{"formula": "Mg3Pd12Pt", "sg": "P4/mmm", "xc": "r2SCAN", "⟨q_Bader⟩(Mg) [e]": 1.62, "⟨q_Bader⟩(Pd) [e]": -0.39, "⟨q_Bader⟩(Pt) [e]": -0.23}
{"formula": "C15H16O4", "sg": "P2_1, No. 4", "xc": "r²SCAN+rVV10", "⟨q_Bader⟩(C) [e]": 0.24, "⟨q_Bader⟩(H) [e]": 0.07, "⟨q_Bader⟩(O) [e]": -1.17}
{"formula": "Ba3CaNi", "sg": "Pm-3m, No. 221", "xc": "r2SCAN", "⟨q_Bader⟩(Ba) [e]": 0.83, "⟨q_Bader⟩(Ca) [e]": -0.99, "⟨q_Bader⟩(Ni) [e]": -1.49}
{"formula": "GaS3Y4", "sg": "I4/mmm, No. 139", "xc": "r2SCAN", "⟨q_Bader⟩(Y) [e]": 1.73, "⟨q_Bader⟩(Ga) [e]": -2.03, "⟨q_Bader⟩(S) [e]": -1.63}
{"formula": "Br4CoMn", "sg": "C2/m, No. 12", "xc": "r²SCAN+U+rVV10", "⟨q_Bader⟩(Co) [e]": 1.14, "⟨q_Bader⟩(Mn) [e]": 1.35, "⟨q_Bader⟩(Br) [e]": -0.62}
{"formula": "B6BrCs3H12S4", "sg": "P6_3mc, No. 186", "xc": "r2SCAN", "⟨q_Bader⟩(Cs) [e]": 0.87, "⟨q_Bader⟩(B) [e]": 1.80, "⟨q_Bader⟩(H) [e]": -0.64, "⟨q_Bader⟩(S) [e]": -1.24, "⟨q_Bader⟩(Br) [e]": -0.83}
{"formula": "CrMgS4V", "sg": "Imma, No. 74", "xc": "r2SCAN", "⟨q_Bader⟩(Mg) [e]": 1.67, "⟨q_Bader⟩(Cr) [e]": 1.43, "⟨q_Bader⟩(V) [e]": 1.57, "⟨q_Bader⟩(S) [e]": -1.17}
{"formula": "BiGeKS4", "sg": "P2_1/c, No. 14", "xc": "r²SCAN+rVV10", "⟨q_Bader⟩(K) [e]": 0.85, "⟨q_Bader⟩(Bi) [e]": 1.42, "⟨q_Bader⟩(Ge) [e]": 1.41, "⟨q_Bader⟩(S) [e]": -0.92}